Calculated properties

Fm-3m YH2(110) on Pnna SnWO4(010)
functional: r²SCAN+rVV10
remark: this method failed a lab check: work of separation
interface separation energy: 1.64 J m-2

Pnma IrSi(010) on I-42d ZnSnP2(101)
functional: r²SCAN+rVV10
remark: this method failed a lab check: work of separation
interface separation energy: 2.07 J m-2